At the r2SCAN level, Cu₃Au₄ (No. 139) shows a density of 15.52 g/cm³, an energy above competing phases of 22 meV/atom, a cohesive energy of 3.65 eV/atom and a states at Fermi level of 0.28 per eV per atom.
At the r2SCAN level, CoCu (P3m1) shows a density of 9.15 g/cm³, an energy above competing phases of 41 meV/atom, a cohesive energy of 4.27 eV/atom and a states at Fermi level of 0.51 per eV per atom.
According to r2SCAN, chalcopyrite lithium gallium ditelluride (No. 122) has a density of 4.59 g/cm³, an energy above competing phases of -30 meV/atom and a cohesive energy of 2.98 eV/atom.
At the r2SCAN level, HgNi₂Se₃ (No. 164) shows a density of 8.03 g/cm³, an energy above competing phases of -21 meV/atom, a cohesive energy of 3.23 eV/atom and a states at Fermi level of 0.20 per eV per atom.
According to r2SCAN, Mg3Ir2In2 (R-3m) has a density of 8.71 g/cm³, an energy above competing phases of 19 meV/atom, a cohesive energy of 3.83 eV/atom and a states at Fermi level of 0.42 per eV per atom.
At the r²SCAN+U level, CrTi₅Nb₁₈O₃₆ (No. 143) shows a density of 5.37 g/cm³ and an energy above competing phases of 10 meV/atom.
According to r²SCAN+D4, ZnSb₂Te₄ (No. 166) has a density of 6.42 g/cm³ and an energy above competing phases of 80 meV/atom.
At the r²SCAN+rVV10 level, Bi₂MgTe₄ (No. 166) shows a density of 6.92 g/cm³, an energy above competing phases of 12 meV/atom and a cohesive energy of 2.87 eV/atom.
At the r2SCAN level, Sr3(BO3)2 (C2/m) shows a density of 4.31 g/cm³, an energy above competing phases of 49 meV/atom and a cohesive energy of 6.21 eV/atom.
Experimentally, FeTe2 (Pnnm) has a density of 8.057 g/cm³ (frohbergite, calculated from X-ray cell) and a cohesive energy of 3.02 eV per atom (atomization enthalpy at 298 K, from formation enthalpy). According to r2SCAN, marcasite iron ditelluride has a density of 8.13 g/cm³, an energy above competing phases of 22 meV/atom and a cohesive energy of 3.13 eV/atom.
At the r²SCAN+rVV10 level, HgSbAs (No. 160) shows a density of 7.63 g/cm³, an energy above competing phases of 72 meV/atom, a cohesive energy of 2.12 eV/atom and a states at Fermi level of 0.17 per eV per atom.
At the LDA level, Sc₂AsS (No. 166) shows a density of 4.57 g/cm³, an energy above competing phases of 7 meV/atom and a states at Fermi level of 0.37 per eV per atom.
At the r2SCAN level, CdSb2O4 (P42/mbc) shows a density of 5.58 g/cm³, an energy above competing phases of 9 meV/atom and a cohesive energy of 3.88 eV/atom.
At the PBEsol level, η-Ta₂N₃ shows a density of 13.67 g/cm³, an energy above competing phases of -23 meV/atom and a states at Fermi level of 0.28 per eV per atom.
According to r2SCAN, ZrMoAl (Cmcm) has a density of 6.60 g/cm³, an energy above competing phases of 24 meV/atom, a cohesive energy of 5.34 eV/atom and a states at Fermi level of 0.62 per eV per atom.
At the r2SCAN level, B2 RhIn shows a density of 10.97 g/cm³, an energy above competing phases of -46 meV/atom, a cohesive energy of 4.42 eV/atom and a states at Fermi level of 0.65 per eV per atom.
At the r2SCAN level, ScMg₂Rh₃ (No. 164) shows a density of 7.28 g/cm³, an energy above competing phases of -7 meV/atom, a cohesive energy of 4.69 eV/atom and a states at Fermi level of 0.40 per eV per atom.
According to r2SCAN, MgNb2Al4 (I4/mmm) has a density of 4.19 g/cm³, an energy above competing phases of 221 meV/atom, a cohesive energy of 4.30 eV/atom and a states at Fermi level of 0.44 per eV per atom.
According to r²SCAN+U, zircon-type yttrium chromate(V) has a density of 4.31 g/cm³ and an energy above competing phases of -8 meV/atom.
At the r2SCAN level, Ti₅Ga₂C₃ (No. 166) shows a density of 5.32 g/cm³, an energy above competing phases of 0 meV/atom, a cohesive energy of 6.09 eV/atom and a states at Fermi level of 0.29 per eV per atom.
According to LDA, L10 TiGa has a density of 6.69 g/cm³, an energy above competing phases of -31 meV/atom and a states at Fermi level of 0.66 per eV per atom.
According to r2SCAN, AuPb₄ (No. 68) has a density of 11.69 g/cm³, an energy above competing phases of 9 meV/atom, a cohesive energy of 2.99 eV/atom and a states at Fermi level of 0.47 per eV per atom.
At the r2SCAN level, Li₁₅Pb₄ (No. 220) shows a density of 4.20 g/cm³, an energy above competing phases of 2 meV/atom, a cohesive energy of 2.21 eV/atom and a states at Fermi level of 0.30 per eV per atom.
According to r²SCAN+rVV10, TaW₂B₄ (No. 71) has a density of 14.39 g/cm³, an energy above competing phases of 26 meV/atom, a cohesive energy of 7.71 eV/atom and a states at Fermi level of 0.29 per eV per atom.